{"compound": "reaction Ni(tmeda)Cl2* + SiCl3* → Ni(tmeda)Cl* + SiCl4* on Ni-terminated δ-Ni2Si(100) (axes b < a < c)", "system": "tmeda: tetramethylethylenediamine", "method": "harmonic transition-state theory on r2SCAN+rVV10//rev-vdW-DF2", "remark": "the same calculation in rev-vdW-DF2 missed its lab check on barriers; only an estimate, as no saddle converged; further bonds break past the saddle", "base-10 logarithm of the per-site forward rate constant in s⁻¹ at 200 °C and unit coverages": 7.5, "base-10 logarithm of the per-site forward rate constant in s⁻¹ at 300 °C and unit coverages": 8.5, "base-10 logarithm of the per-site forward rate constant in s⁻¹ at 400 °C and unit coverages": 9.2, "log10 of the reverse rate coefficient in s⁻¹ per surface site at 300 °C, for unit coverages of the reacting species": 5.8}